Computed values

Compound; System; Method; Remark; Result
HBr on OH/H-terminated Si(100)-(2×1), one of each per dimer, with the OH groups all on one side of the dimer row; molecular adsorption, coverage 0.85 nm⁻²; r²SCAN+rVV10; "not checked against measurements; at best metastable, as a reacted form is lower in r2SCAN+rVV10"; ΔE_ads (negative means binding) -0.51 eV
AlCl3 on clean amorphous HfO2; molecular adsorption, coverage 0.84 nm⁻²; RPBE-D3//r²SCAN+rVV10; "not checked against measurements; one small patch, and a learned potential made the glass; counts from the monomer, though the vapour can be largely dimers"; ΔE_ads (negative means binding) -3.03 eV
CH4 adsorbed on Rh(111); -; optB88-vdW//rev-vdW-DF2; the same calculation in rev-vdW-DF2 missed its lab check; binding energy to the surface (negative if bound) -0.19 eV
MeCHO adsorbed on amorphous Al2O3 with 7.2 OH per nm²; coverage 0.90 per nm², intact; rev-vdW-DF2//r²SCAN+rVV10; "not checked against measurements; one small patch, and a learned potential made the glass; the surface is metastable, as it has a lower form; at best metastable, as a reacted form is lower in r2SCAN+rVV10"; ΔE_ads (negative means binding) -0.95 eV
Al(CH3)Br2 adsorbed on Al/Sc-terminated Al3Sc(111); -; RPBE//rev-vdW-DF2; "the same calculation in rev-vdW-DF2 missed its lab check; some starts fell apart, so it may be short-lived"; "binding energy to the surface (negative if bound) -0.94 eV; energy of formation from Al(s), HBr(g), CH4(g) and H2(g) -2.36 eV"
Cl2 adsorbed on AlN(0001), with NH2 on three in four of the top Al atoms and NH3 on the rest; coverage 1.00 per nm², intact; rev-vdW-DF2//r²SCAN+rVV10; "not checked against measurements; the slab has an unscreened polarization field"; ΔE_ads (negative means binding) -0.60 eV
SiHMe3 adsorbed on α-cristobalite SiO2(101) with 2.4 OSiMe3 and 2.4 OH per nm²; molecular adsorption, coverage 0.61 nm⁻²; rev-vdW-DF2//r²SCAN+rVV10; "not checked against measurements; distant slab atoms move, so it may depend on the cell's size; one of several forms of this termination"; ΔE_ads (negative means binding) -0.36 eV
SiH(NMe2)3 adsorbed on hydroxylated anatase TiO2(001), with 4.7 terminal OH per nm²; molecular adsorption, coverage 0.78 nm⁻²; RPBE-D3//r²SCAN+rVV10; "not checked against measurements; the real surface's reconstruction is left out; at best metastable, as a reacted form is lower in r2SCAN+rVV10"; ΔE_ads (negative means binding) -1.01 eV
HF adsorbed on hydroxylated wurtzite ZnO(10-10), with 3.0 terminal OH, 3.0 bridging OH and 3.0 H2O per nm²; coverage 0.75 per nm², intact; rev-vdW-DF2//r²SCAN+rVV10; "not checked against measurements; at best metastable, as a reacted form is lower in r2SCAN+rVV10"; ΔE_ads (negative means binding) -0.79 eV
CH2CCH2 on the (111) surface of molybdenum; -; r²SCAN+rVV10//rev-vdW-DF2; the same calculation in rev-vdW-DF2 missed its lab check; "binding energy to the surface (negative if bound) -2.91 eV; ΔE_form (ref. CH4(g) and H2(g)) 2.29 eV"
acetic acid adsorbed on 4H-SiC(0001), with one OH on each top Si atom; molecular adsorption, coverage 1.02 nm⁻²; rev-vdW-DF2//r²SCAN+rVV10; "not checked against measurements; an idealized termination"; ΔE_ads (negative means binding) -0.58 eV
HCOOH on Ru(0001) precovered with 1.3 ethylbenzene molecules per nm²; 1.59 nm² cell, PhEt: ethylbenzene; RPBE//rev-vdW-DF2; the same calculation in rev-vdW-DF2 missed its lab check on clean surfaces; binding energy to the surface (negative if bound) -0.03 eV
hexafluoroacetylacetone (enol) adsorbed on hydroxylated bixbyite Y2O3(111), with 3.1 bridging OH per nm²; coverage 0.52 per nm², intact; RPBE-D3//r²SCAN+rVV10; "not checked against measurements; at best metastable, as a reacted form is lower in r2SCAN+rVV10"; ΔE_ads (negative means binding) -1.61 eV
atomic H adsorbed on a free monolayer of WSe2; coverage 0.66 per nm²; rev-vdW-DF2//r²SCAN+rVV10; not checked against measurements; "ΔE_ads (negative means binding) -1.02 eV; binding energy relative to ½ H2 (negative = more stable than ½ H2) 1.41 eV"
octafluorocyclobutane adsorbed on a free monolayer of MoS2; molecular adsorption, coverage 0.72 nm⁻²; HSE06-D3//r²SCAN+rVV10; not checked against measurements; ΔE_ads (negative means binding) -0.32 eV
MgCp2 adsorbed on amorphous Si3N4 with 4.3 NH2 and 4.3 NH per nm²; molecular adsorption, coverage 0.86 nm⁻²; rev-vdW-DF2//r²SCAN+rVV10; "not checked against measurements; partly dissociated, with a bond stretched by over 18%; one small patch, and a learned potential made the glass; the surface is metastable, as it has a lower form"; ΔE_ads (negative means binding) -1.13 eV